When Ti11PdIr4 [Immm] (close pair) is calculated with PET-OMAD-S (machine-learned potential), the pair binding energy (negative = bound) is 0.245 eV. When Zn2HgO3 [No. 43] is calculated with optB88-vdW (remark: doubtful: the gap is so narrow that the bands may be crossed or inverted), the calculated bandgap energy is 0.02 eV. When CuMgCa3Se5 [No. 44] is calculated with PET-MAD-S 1.6 (machine-learned potential) (remark: doubtful: the cell and its end members may not have kept one structure), the formation energy referenced to the Immm phases of Mg4CuSe5 and Ca4CuSe5 is 28.26 meV atom⁻¹. When substitutional copper on the nickel site in NiPd2Sc [No. 123] (25% Cu) is calculated with DFT-HSE06, the D(E) averaged from about 0.4 eV below to about 0.4 eV above EF is 0.144 states/eV per atom, the spin polarization near EF is -27.15 %, the net μ_spin per cell is 1.964 μ_B and the maximum site-projected spin moment is 0.984 μ_B. When the (10-10) face of Pd3Ta [No. 194] (14.2 Å film) is calculated with r²SCAN+SOC, the E_surf is 1.82 J/m². We ran DFT-PBEsol on substitutional ruthenium on the tungsten site in WAs2 [No. 12] (1 in 12) and found that its D(E) averaged from about 0.4 eV below to about 0.4 eV above EF is 0.386 states/eV per atom. When Ag5Sc [No. 216] is calculated with DFT-r2SCAN, the mean atomic volume is 18.7 Å³/atom. When InGa4P4As [Cm] is calculated with PET-MAD-S 1.6 (machine-learned potential), the Debye temperature derived from elastic moduli is 368.6 K. We ran DFT-PBEsol on RuTaBa2O6 [No. 123] and found that its D(E) averaged from about 0.4 eV below to about 0.4 eV above EF is 0.272 states/eV per atom and its maximum site-projected spin moment is 0.000 μ_B. We ran TASK on an atomically thin sheet of ordered GaSe0.5S0.5 [No. 6] (1 layer) and found that its IP is 6.23 eV. When the (10-10) face of Pb4S2SeTe [No. 166] (6.2 Å film) is calculated with DFT-PBEsol, the conduction band minimum below the vacuum level is 4.24 eV. When GaCu2Mn [No. 225] is calculated with DFT-r2SCAN, the D(E) averaged from about 0.4 eV below to about 0.4 eV above EF is 0.317 states/eV per atom, the spin polarization near EF is -10.20 % and the maximum site-projected spin moment is 3.924 μ_B. When CuCoTi2 [No. 99] is calculated with DFT-PBEsol, the lowest zone-center optical phonon frequency (negative if imaginary) is 169.3 cm⁻¹. We ran DFT-PBEsol on a neutral Ni vacancy in NbCo4Ni [F-43m] (24-atom cell, from the pure elements) and found that its ΔEf is 2.19 eV. We ran DFT-PBEsol on the (100) face of Mo4WNb [No. 35] (9.5 Å film) and found that its E_surf is 3.62 J/m². When substitutional carbon on the nitrogen site (next to 3 Ti and 3 Zr) in VTi2ZrN4 [No. 166] (1 in 16) is calculated with DFT-r2SCAN, the lattice parameter along the a axis is 3.044 Å, the unit-cell parameter c is 29.77 Å, the mean dopant–neighbour distance over the 6 closest atoms is 2.168 Å and the volume change per atom is 0.653 %. When the (110) face of AlIrNbLi [No. 216] (4.3 Å film) is calculated with DFT-r2SCAN, the WF is 3.81 eV. We ran PBEsol+SOC on a neutral hydrogen interstitial defect in ScGe2TaO8 [No. 119] (24-atom cell) and found that its net μ_spin per cell is 0.957 μ_B and its largest magnitude of the atomic orbital moment μL is 0.044 μ_B. We ran DFT-r2SCAN on Cd4TeSe2S [No. 6] and found that its direction-averaged hole mass mh (harmonic mean) is 0.286 m0 and its formation energy referenced to the P3m1 phases of Cd2SeS and Cd2TeSe is 2.994 meV atom⁻¹. When the (110) face of Bi2MgSr2 [No. 36] (18.8 Å film) is calculated with HISS, the calculated minimum direct band gap is 1.005 eV. When CoRbKF6 [No. 216] is calculated with WC (remark: doubtful: it includes the strain energy of another functional's geometry), the heat of formation is -2.19 eV atom⁻¹. We ran MS1 on substitutional germanium on the aluminum site (site 4 of 6) in Al12Co7 [No. 2] (1 in 24) (remark: doubtful: it includes the strain energy of another functional's geometry) and found that its ΔE_sub is 0.01 eV. When CoFe2Mn2 [No. 8] is calculated with PBEsol+DMFT, the largest screened d-shell local moment in the paramagnetic phase is 0.991 μ_B, the maximum equal-time d-shell moment is 2.181 μ_B and the QP mass enhancement is 1.994. We ran r²SCAN+rVV10 on substitutional cadmium on the palladium site in Cu2PdHf2 [No. 127] (1 in 6) and found that its ΔE_sub is 0.88 eV. When Ga6Co4TiSc [No. 38] is calculated with HISS (remark: doubtful: the average over energy may be far from the value at the Fermi level itself, and can even change the other way), the D(E) averaged from about 0.4 eV below to about 0.4 eV above EF is 0.318 states/eV per atom. We ran r²SCAN+SOC on a neutral vacant selenium site (site 3 of 4) in Pt3TiSe8 [No. 164] (36-atom cell, from the pure elements) (remark: doubtful: it includes the strain energy of another functional's geometry) and found that its ΔEf is 2.14 eV. We ran DFT-HSE06 on ordered MoAs0.5P0.5 [No. 26] and found that its heat of formation is -0.45 eV atom⁻¹. We ran DFT-PBEsol on Sc2NiZn3 [R-3m] and found that its D(E) averaged from about 0.4 eV below to about 0.4 eV above EF is 0.851 states/eV per atom. We ran DFT-r2SCAN on a neutral titanium antisite on the nickel site in Ni4TiZr2Sb4 [No. 121] (33-atom cell) and found that its calculated HOMO-LUMO gap is 0.000 eV. When the (110) face of ZnCaBa [No. 129] (10.9 Å film) is calculated with r²SCAN+SOC, the WF is 2.53 eV. When the (100) face of Zn2IrTa [No. 119] (10.4 Å film) is calculated with HSEsol, the calculated bandgap energy is 0.00 eV. We ran optPBE-vdW on a neutral vacant platinum site in Au13Pt2 [No. 2] (30-atom cell) and found that its D(E) averaged from about 0.4 eV below to about 0.4 eV above EF is 0.312 states/eV per atom.